{"compound": "InBiNa2S4", "space_group": "P2/m, monoclinic", "method": "HSE06", "enthalpy of formation [eV atom⁻¹]": -0.88}
{"compound": "AlWMoTi", "space_group": "P4mm, tetragonal", "method": "LDA", "remark": "doubtful: it includes the strain energy of another functional's geometry", "enthalpy of formation [eV atom⁻¹]": -0.19}
{"compound": "CuBS2", "space_group": "I-42d, tetragonal", "method": "PET-OMAD-S (machine-learned potential)", "enthalpy of formation [eV atom⁻¹]": -0.43}
{"compound": "In2Pd4Mg3", "space_group": "P-3m1, trigonal", "method": "r2SCAN", "enthalpy of formation [eV atom⁻¹]": -0.64}
{"compound": "MnFe2Ru", "space_group": "I4/mmm", "method": "r2SCAN", "enthalpy of formation [eV atom⁻¹]": 0.55}
{"compound": "Ta4Ni2S11O", "space_group": "Cm, monoclinic", "method": "PBEsol", "enthalpy of formation [eV atom⁻¹]": -0.85}
{"compound": "Al3GaInSb5", "space_group": "Imm2, orthorhombic", "method": "PET-MAD-S 1.6 (machine-learned potential)", "enthalpy of formation [eV atom⁻¹]": -0.24}
{"compound": "Al2AgNiRu", "space_group": "I4mm, tetragonal", "method": "PBEsol", "enthalpy of formation [eV atom⁻¹]": -0.43}
{"compound": "Fr2Li2Hg2Te3Se", "space_group": "C2", "method": "r2SCAN", "enthalpy of formation [eV atom⁻¹]": -0.93}
{"compound": "NiSi", "space_group": "P63/mmc, hexagonal", "method": "r2SCAN", "enthalpy of formation [eV atom⁻¹]": 0.03, "observed": "NiSi (Pnma): formation enthalpy -20.6 kcal/mol (298 K)"}
{"compound": "Zn8SeTe7", "space_group": "P-4m2, tetragonal", "method": "r2SCAN", "enthalpy of formation [eV atom⁻¹]": -0.59}
{"compound": "WRuCN", "space_group": "Amm2, orthorhombic", "method": "PBEsol", "enthalpy of formation [eV atom⁻¹]": 0.06}